Calculated properties

Q: What does r2SCAN with HSE06's shift give for non-crystalline Hf0.47Zr0.27Mg0.16La0.1O1.79 (remark: a learned potential made the glass)?
A: The computed Tauc gap is 5.343 eV and the refractive index at 633 nm is 2.059.

Q: What does r2SCAN with HSE06's shift give for amorphous Sb32Si32Te36 (remark: a learned potential made the glass; this method failed a lab check: Tauc gap, between like materials)?
A: The computed Tauc gap is 0.728 eV.